{"compound": "ordered Ga0.2Al0.8P0.4As0.6", "space_group": "R3m, #160", "method": "PET-OMat-S (machine-learned potential)", "mean atomic volume [Å³/atom]": 22.5}
{"compound": "YAgPb", "space_group": "P63/mmc, #194", "method": "rev-vdW-DF2", "mean atomic volume [Å³/atom]": 24.4}
{"compound": "SrTaH7", "space_group": "P21/m, #11", "method": "DFT-PBEsol", "mean atomic volume [Å³/atom]": 9.4}
{"compound": "MgTaVO6", "space_group": "Cm, #8", "method": "DFT-r2SCAN", "mean atomic volume [Å³/atom]": 11.7}